Computed values

| formula | space group | functional | mean distance from the Sn site to its 4 nearest neighbours [Å] |
|---|---|---|---|
| monoclinic Cd2 P1 Sb3 Sn2 | C2 | PBEsol | 2.753 |
| monoclinic Cu2 Hg1 Se1 Sn1 Te3 | Cm | r2SCAN | 2.754 |
| Sn2Ge2As3P | C2 | r2SCAN | 2.851 |
| monoclinic SnSe2 (stannic selenide) | C2/c | r2SCAN | 2.551 |